Cs2Cd2SPo2 (C2/m), +2% uniaxial strain along [001]
functional: B1WC
theoretical Eg^dir: 1.774 eV

orthorhombic LuCuOS (Cmme)
functional: SevenNet-0 (machine-learned potential)
bulk modulus K: 97 GPa

tetragonal NaCd₂GaO₄ (I-42m), in the AgCd₂GaO₄ lattice
functional: MACE-MPA-0 (machine-learned potential)
lowest q = 0 optical phonon frequency ν_opt (minus sign if imaginary): 90.32 cm-1

Be3Zn2S5 (R3m)
functional: DFT (r2SCAN)
static εr: 8